First-principles data

Q: What does harmonic transition-state theory on optB88-vdW//rev-vdW-DF2 give for the reaction SiH2Cl2* → SiH2Cl* + Cl* on Si-terminated NbSi2(10-12) precovered with 7.8 CH3O per nm² (1.53 nm² cell) (remark: the same calculation in rev-vdW-DF2 missed its lab check on clean surfaces' barriers; the surface itself rearranges; an adsorbed state may be short-lived; it may split as it lands; the layer rearranges into a higher form than its reference, and a lower one may exist; only an estimate, as no saddle converged; further bonds break past the saddle)?
A: The log10(kf/s⁻¹) at 200 °C is -7.1, the log10(kf/s⁻¹) at 300 °C is -4.1 and the log10(kf/s⁻¹) at 400 °C is -1.9.

Q: What does DFT (r2SCAN) give for an O atom (bonded to 1 In, 1 Ga and 2 Zn; 3.59 Å from the defect) at an O vacancy holding two H (charge 0; as two H on metals; the missing O was bonded to 3 In and 1 Ga; nearest metals In at 2.1 Å, Ga at 2.2 Å, In at 2.4 Å, In at 2.4 Å and Ga at 3.7 Å) in amorphous In-Ga-Zn oxide (In:Ga:Zn = 3:2:1) (remark: not checked against measurements; a learned potential made the glass; with the core hole its sign may differ)?
A: The O 1s BE shift (initial state only) vs. mean O BE of the defect-free film is -0.12 eV and the change in the atom's initial-state O 1s binding energy on introducing the defect is 0.02 eV.

Q: What does rev-vdW-DF2 give for CH2OH on ruthenium(10-15) with a Me-amd precoverage of 2.4 per nm² (1.69 nm² cell, Me-amd: N,N'-dimethylacetamidinate) (remark: this method missed its lab check on clean surfaces; the clean surface's cell may differ in width)?
A: The ΔΔE_ads vs. clean surface (positive = weaker binding) is 0.50 eV.

Task: estimate the r2SCAN+rVV10 result for the reaction Cl(g) → Cl(surface) on initially clean InP(110) after adsorption of 2.7 Cl atoms per nm² (1.47 nm² cell) (remark: this method missed its lab check on metals; a rebuilt layer, which a real surface needn't reach).
Answer: mean reaction energy between zero coverage and this coverage -3.37 eV

Task: estimate the r2SCAN ΔSCF on r2SCAN+rVV10 geometries result for a B atom (in BClHO; bonded to O and Cl, and to O of the surface) of the adsorbed product of the step O-BCl2* + H2O → O-BCl(OH)* + HCl (earlier: BCl3 binds at O-H and loses Cl as HCl) on amorphous InGaZnO4 with 6.9 OH per nm² (coverage 0.86 per nm²) (remark: not checked against measurements; one small patch, and a learned potential made the glass; the surface is metastable, as it has a lower form; the product may have lower forms).
Answer: ΔEB(B 1s) relative to B bound to 3 Cl in BCl3(g) -3.17 eV, initial-state part of BE(B 1s) − BE(1s of B bonded to 3 Cl in BCl3 gas) -2.67 eV and final-state contribution to the B 1s core-level shift relative to B bonded to 3 Cl in gas-phase BCl3 -0.50 eV

Task: estimate the HISS result for a vacancy of Si in ZrSiO4 (I41/amd) (net spin 1 μB at charge -1 and 0 μB at charge -2, in a metastable form at charge -2) (remark: one charge is never the lowest (negative U)).
Answer: generalized coordinate change ΔQ, charge states -1/-2 6.30 amu^½ Å and ΔR_max between charge states -1 and -2 0.75 Å

Q: What does RPBE//r2SCAN+rVV10 give for the reaction O-H* + Ti(NMe2)4 → O-Ti(NMe2)3* + HNMe2 (first ligand exchange) on Si(111), with one OH on each top Si atom (1.15 nm² cell) (remark: not checked against measurements)?
A: The energy of adsorption of the unreacted species (exothermic taken as negative) is 0.58 eV, the ΔE from infinitely separated reactants to infinitely separated products is -0.05 eV, the ΔE_rxn (separated reactants → separated products, best site found) is -0.25 eV, the energy of reaction with all products still adsorbed, relative to the isolated reactants is 0.74 eV and the ΔE_des (gaseous product) is -0.79 eV.

Task: estimate the harmonic transition-state theory on RPBE//rev-vdW-DF2 result for the reaction SiCl2I2* → SiClI2* + Cl* on Si-terminated HfSi(210) (axes b < c < a) (remark: it probably has a faster way to split).
Answer: log10 kb (s⁻¹ per site, unit coverages) at 300 °C -0.1 and log10 γ at 300 °C, γ = reaction probability per gas-surface collision 0.0